Computed values

compound	space group	system	theory	result
CuMnVO4	Cmcm	(010) surface	r²SCAN+U	surface energy σ 0.55 J/m^2
2H-molybdenum(IV) telluride(0001) slab	#194	-	r²SCAN+rVV10	surface energy σ 0.19 J/m^2
Ba2HBr2F	P4/nmm	gap: HSE06, wavelength: 589, thickness: 500	r²SCAN with independent particles and HSE06's gap, at 589 nm	sub-direct-gap refractive index n(589 nm) 1.86; Δn at 589 nm (for hν < direct E_g) 0.010
Mn3Se2S4	#61	-	r²SCAN	net spin moment 0.00 μ_B/atom
Sr2CuSeO6	#12	-	HSE	V/N 11.6 Å³/atom
cubic BaVO3	-	-	r²SCAN	heat of formation -2.96 eV/atom
cubic Laves phase LaIr2	-	-	r²SCAN	shear modulus 68 GPa; Young modulus 182 GPa
Ir2InB2	#65	-	r²SCAN	crystallographic density D_x 14.03 g/cm³; energy above the convex hull of competing phases 363 meV atom⁻¹; cohesion energy 5.69 eV/atom; electronic density of states at the Fermi level N(E_F) 0.27 per eV per atom